4H-SiC [P63mc], Cl on C's site next to Ga on Si's site, 4H polytype, charge +1, spin 1/2, on the hexagonal site of C and the hexagonal site of Si, about Cs symmetry, nucleus: Cl with 3 Si at 2.22 to 2.47 Å and 1 Ga at 2.36 Å, part of the defect, 2.47 Å from the atom with the most spin / DD-PBE0 on HSE06 geometries (remark: the isotropic part lacks core polarization) / a_iso(³⁵Cl) 68.4 MHz / anisotropic ³⁵Cl hyperfine parameter b (A∥ = a + 2b) 1.83 MHz